[B3LYP-D4/C-PCM] first intermediate in the aqueous cleavage of the Si-C bond of Si(OH)2F-CH3 (a cluster model of a low-k organosilicate) by two HF, 3 further explicit waters, etchant at 1 mol/L, its parts already together, associative path; at this point: adduct: Si–C distance to the leaving group = 1.867 Å
[B3LYP-D4/C-PCM] the first intermediate in the aqueous oxidation of the Si-C bond of Si(OH)F2-CH2SiH3 (a cluster model of SiC or SiCO) by peracetic acid, 3 further explicit waters, etchant at 1 mol/L, multistep oxidation; at this point: adduct: Si–C distance to the leaving group = 1.870 Å